Computed values

r²SCAN-D4//ωB97X-D3(BJ) predicts that the gas-phase dissociative electron attachment e⁻ + PtCp(OH) → PtCp⁻ + OH (remark: not checked against measurements) has an E<sub>th</sub> (thermochemical, 0 K) of 2.38 eV. ωB97M-V//ωB97X-D3(BJ) gives electron-impact dissociative attachment of RuH(CO)<sub>3</sub> gas forming Ru(CO)<sub>3</sub> and H⁻ (remark: not checked against measurements) an E<sub>th</sub> (thermochemical, 0 K) of 2.02 eV. PBE0-D3(BJ)//ωB97X-D3(BJ) gives the gas-phase dissociative ionization e⁻ + InCl(NMe3) → In(NMe3)⁺ + Cl + 2 e⁻ (remark: not checked against measurements) an E<sub>th</sub> (thermochemical, 0 K) of 9.31 eV. B2GP-PLYP-D3(BJ)//ωB97X-D3(BJ) gives the CuCl⁻ + CO⁺ ion-pair channel of gas-phase CuCl(CO) under electron impact (remark: not checked against measurements) an E<sub>th</sub> (thermochemical, 0 K) of 14.62 eV. B2GP-PLYP-D3(BJ)//ωB97X-D3(BJ) gives the gas-phase dissociative ionization e⁻ + AlH(NEt2) → Al(NEt2) + H⁺ + 2 e⁻ (remark: not checked against measurements) an E<sub>th</sub> (thermochemical, 0 K) of 15.33 eV. B2GP-PLYP-D3(BJ)//ωB97X-D3(BJ) gives the gas-phase dissociative electron attachment e⁻ + NbO(OMe) → Nb(OMe) + O⁻ (remark: not checked against measurements) an E<sub>th</sub> (thermochemical, 0 K) of 6.36 eV. ωB97M-V//ωB97X-D3(BJ) predicts that the polar dissociation of gaseous SiF<sub>3</sub>(O<sub>2</sub>CH) under electron impact (negative ion: SiF<sub>3</sub>⁻, positive ion: rearranged O<sub>2</sub>CH⁺) (remark: not checked against measurements) has an E<sub>th</sub> (thermochemical, 0 K) of 10.41 eV. ωB97M-V//ωB97X-D3(BJ) gives the dissociative attachment process e + CF<sub>3</sub>CH<sub>2</sub>I → H + CF<sub>3</sub>CHI⁻ in the gas phase (parent molecule: 1,1,1-trifluoro-2-iodoethane) (remark: not checked against measurements) an E<sub>th</sub> (thermochemical, 0 K) of 2.21 eV. r²SCAN-D4//ωB97X-D3(BJ) gives the gas-phase reaction e + BHI → BH + I⁺ + 2e (remark: not checked against measurements) an E<sub>th</sub> (thermochemical, 0 K) of 13.75 eV. ωB97M-V//ωB97X-D3(BJ) predicts that the gas-phase dissociative electron attachment e⁻ + SiF(NCO) → SiF + NCO⁻ (remark: not checked against measurements) has an E<sub>th</sub> (thermochemical, 0 K) of 1.49 eV. PBE0-D3(BJ)//ωB97X-D3(BJ) predicts that the gas-phase ion-pair formation e⁻ + NCl2 → NCl⁺ + Cl⁻ + e⁻ (remark: not checked against measurements) has an E<sub>th</sub> (thermochemical, 0 K) of 9.48 eV. CCSD(T)//ωB97X-D3(BJ) predicts that the dissociative attachment process e + InF<sub>2</sub>I → I + InF<sub>2</sub>⁻ in the gas phase (remark: not checked against measurements) has an E<sub>th</sub> (thermochemical, 0 K) of -0.63 eV. PBE0-D3(BJ)//ωB97X-D3(BJ) predicts that the gas-phase dissociative electron attachment e⁻ + ZrMeF2 → ZrMeF + F⁻ (remark: not checked against measurements; a ground state's spin is unsure) has an E<sub>th</sub> (thermochemical, 0 K) of 3.57 eV. PBE0-D3(BJ)//ωB97X-D3(BJ) gives the gas-phase dissociative ionization e⁻ + SiMe3(OH) → SiMe2(OH) + CH3⁺ + 2 e⁻ (remark: not checked against measurements) an E<sub>th</sub> (thermochemical, 0 K) of 13.81 eV. r²SCAN-D4//ωB97X-D3(BJ) predicts that the ionizing electron–AlCl(OH)<sub>2</sub> collision in the gas phase that yields the AlCl(OH) cation, a neutral OH fragment and 2 free electrons (remark: not checked against measurements) has an E<sub>th</sub> (thermochemical, 0 K) of 12.96 eV. r²SCAN-D4//ωB97X-D3(BJ) predicts that the gas-phase dissociative ionization e⁻ + ZrOCl2 → ZrCl2⁺ + O + 2 e⁻ (remark: not checked against measurements) has an E<sub>th</sub> (thermochemical, 0 K) of 14.76 eV. ωB97M-V//ωB97X-D3(BJ) gives the gas-phase dissociative ionization e⁻ + MoO2(NMe2) → MoO(NMe2)⁺ + O + 2 e⁻ (remark: not checked against measurements; unsure, as CCSD(T) disagrees) an E<sub>th</sub> (thermochemical, 0 K) of 13.62 eV. CCSD(T)//ωB97X-D3(BJ) predicts that the reaction MoCl<sub>2</sub>I(g) + e⁻ → MoCl<sub>2</sub>⁺(g) + I(g) + 2e⁻ (remark: not checked against measurements) has an E<sub>th</sub> (thermochemical, 0 K) of 11.23 eV. ωB97M-V//ωB97X-D3(BJ) gives dissociative electron ionisation of isolated TaF<sub>2</sub>(OH) (products: TaF<sub>2</sub>, OH⁺, 2 e⁻) (remark: not checked against measurements; a ground state's spin is unsure) an E<sub>th</sub> (thermochemical, 0 K) of 18.67 eV. ωB97M-V//ωB97X-D3(BJ) gives the gas-phase ion-pair formation e⁻ + InMe2(iBu) → InMe2⁻ + iBu⁺ (rearranged) + e⁻ (remark: not checked against measurements) an E<sub>th</sub> (thermochemical, 0 K) of 7.74 eV. CCSD(T)//ωB97X-D3(BJ) gives the gas-phase dissociative electron attachment e⁻ + GaMe2(OEt) → GaMe2⁻ + OEt (remark: not checked against measurements; a structure keeps a stray imaginary mode) an E<sub>th</sub> (thermochemical, 0 K) of 3.17 eV. PBE0-D3(BJ)//ωB97X-D3(BJ) gives the gas-phase ion-pair formation e⁻ + C6H5Br → C6H4Br⁺ (SMILES Brc1[c]cccc1) + H⁻ + e⁻ (parent molecule: bromobenzene) (remark: not checked against measurements) an E<sub>th</sub> (thermochemical, 0 K) of 12.71 eV. ωB97M-V//ωB97X-D3(BJ) gives the gas-phase ion-pair formation e⁻ + 2-C5F8 → CF3CCCF2⁻ + CF3⁺ + e⁻ (parent molecule: octafluoro-2-pentyne) (remark: not checked against measurements) an E<sub>th</sub> (thermochemical, 0 K) of 10.28 eV. ωB97M-V//ωB97X-D3(BJ) predicts that the gas-phase dissociative ionization e⁻ + ZrCpH → ZrCp⁺ + H + 2 e⁻ (remark: not checked against measurements) has an E<sub>th</sub> (thermochemical, 0 K) of 8.60 eV. B2GP-PLYP-D3(BJ)//ωB97X-D3(BJ) gives the gas-phase dissociative ionization e⁻ + BCl(NMe3) → BCl + NMe3⁺ + 2 e⁻ (remark: not checked against measurements) an E<sub>th</sub> (thermochemical, 0 K) of 8.26 eV. ωB97M-V//ωB97X-D3(BJ) predicts that the gas-phase dissociative electron attachment e⁻ + SiCpCl → SiCl⁻ + Cp (remark: not checked against measurements) has an E<sub>th</sub> (thermochemical, 0 K) of 2.12 eV. ωB97M-V//ωB97X-D3(BJ) gives the reaction SnH<sub>3</sub>F(g) + e⁻ → SnH<sub>3</sub>⁺(g) + F(g) + 2e⁻ (remark: not checked against measurements) an E<sub>th</sub> (thermochemical, 0 K) of 12.57 eV. PBE0-D3(BJ)//ωB97X-D3(BJ) gives the gas-phase dissociative electron attachment e⁻ + ScO(OH) → Sc(OH) + O⁻ (remark: not checked against measurements) an E<sub>th</sub> (thermochemical, 0 K) of 5.25 eV. B2GP-PLYP-D3(BJ)//ωB97X-D3(BJ) predicts that dissociative electron ionisation of isolated InH<sub>3</sub>(NH<sub>3</sub>) (products: InH<sub>3</sub>, NH<sub>3</sub>⁺, 2 e⁻) (remark: not checked against measurements) has an E<sub>th</sub> (thermochemical, 0 K) of 10.77 eV. B2GP-PLYP-D3(BJ)//ωB97X-D3(BJ) predicts that the gas-phase dissociative ionization e⁻ + AcOnBu → nBu⁺ (rearranged) + OAc + 2 e⁻ (parent molecule: butyl acetate) (remark: this method's mean absolute error is over its lab check's limit) has an E<sub>th</sub> (thermochemical, 0 K) of 10.75 eV. PBE0-D3(BJ)//ωB97X-D3(BJ) predicts that the dissociative attachment process e + SiHBrI → I + SiHBr⁻ in the gas phase (remark: not checked against measurements) has an E<sub>th</sub> (thermochemical, 0 K) of 0.72 eV. CCSD(T)//ωB97X-D3(BJ) gives the dissociation of an isolated FSO3H molecule into OSFO2 and H⁻ upon capture of a free electron (parent molecule: fluorosulfonic acid) (remark: not checked against measurements) an E<sub>th</sub> (thermochemical, 0 K) of 4.00 eV.